crystal	symmetry	system	functional	remark	result
Ga6PSb5	P3m1	neutral Sb vacancy (site 1 of 5), 36-atom cell, from the pure elements	LDA	doubtful: it includes the strain energy of another functional's geometry	formation energy 3.0 eV
rhombohedral ZnCuNiSr	#160	Pt on the Ni site (Pt$_{Ni}$), 1 in every 8 substituted	r2SCAN	-	substitution energy -1.4 eV
Mg8SeTe7	Pmm2	-	r2SCAN	-	formation energy -1.1 eV per atom
monoclinic Al$_{3}$Pt$_{2}$Sr$_{2}$	#12	-	HSE06	-	density of states within about 0.2 eV of the Fermi level 0.330 states/eV per atom
tetragonal PtCs$_{2}$H$_{4}$	#136	neutral missing Cs atom (v$_{Cs}$), supercell size: 28 atoms	PBEsol	-	net spin moment of the cell 0.999 μB; largest spin moment on one atom 0.187 μB
Sc4PtZn2Ga	R-3m	Ti substituting for Sc (8-fold site), 1 in 16	HISS	-	density of states within about 0.4 eV of the Fermi level 0.343 states/eV per atom
ZnWO4	P21/c	(010) surface, 9.3 Å film	PBEsol	-	ionization potential 7.6 eV
AuInSn	F-43m	-	PBEsol	-	volume 24 Å³ per atom